Computed values

According to CAM-B3LYP, Cu$_{2}$CdGeS$_{2}$Se$_{2}$ (space group Fmm2) has a calculated VBM–CBM gap of 3.87 eV. At the B3PW91 level, KHgF (space group P4/nmm) shows a calculated VBM–CBM gap of 2.28 eV. According to rVV10, HPbSeCl (space group C2/m) ((001)-plane biaxial strain: +3%) has a calculated VBM–CBM gap of 1.57 eV. According to PBEsol, TiNiGe (space group P-62m) has a calculated VBM–CBM gap of 0.00 eV. According to HSE06, Mg$_{2}$SSe (space group P$\bar{4}$m2) (same cell size and shape as Pt$_{2}$SSe) has a calculated VBM–CBM gap of 0.65 eV. According to SCAN, La$_{2}$PdIrIn$_{4}$ (space group Amm2) has a calculated VBM–CBM gap of 0.00 eV. According to vdW-DF-C09, Hf$_{3}$PtSe$_{6}$Te$_{2}$ (space group P2/m) has a calculated VBM–CBM gap of 0.00 eV. At the r2SCAN+SOC level, Ga$_{3}$AlP$_{2}$Sb$_{2}$ (space group R3m) (same cell size and shape as Ga$_{3}$AlP$_{2}$As$_{2}$) shows a calculated VBM–CBM gap of 0.00 eV. At the r2SCAN level, Na6OTe2 (space group P-3m1) shows a calculated VBM–CBM gap of 2.04 eV. According to GW (G0W0 from PBEsol), MgHg2S3 (space group Cmc21) has a calculated VBM–CBM gap of 1.37 eV. At the HSE06 level, Fe$_{3}$As$_{2}$ (space group P$\bar{3}$m1) (same cell size and shape as Ru$_{3}$As$_{2}$) shows a calculated VBM–CBM gap of 0.00 eV. According to GLLB-SC, Rb$_{2}$AgRhF$_{6}$ (space group Fm$\bar{3}$m) has a calculated VBM–CBM gap of 3.23 eV. According to PBEsol, BaSrScNbO$_{6}$ (space group Cm) (+1% equibiaxial strain in (001), other strain components zero) has a calculated VBM–CBM gap of 2.88 eV. According to LDA, Ga$_{3}$Al$_{2}$BAs$_{6}$ (space group P3m1) ((0001)-plane biaxial strain: -0.8%) (remark: doubtful: the gap is so narrow that the bands may be crossed or inverted) has a calculated VBM–CBM gap of 0.13 eV. At the HSE06 level, GaAl$_{3}$As$_{2}$PSb (space group Pm) shows a calculated VBM–CBM gap of 0.95 eV. At the HSE06 level, K2TaRuO6 (space group Fm-3m) (remark: not the ground state; doubtful) shows a calculated VBM–CBM gap of 1.05 eV.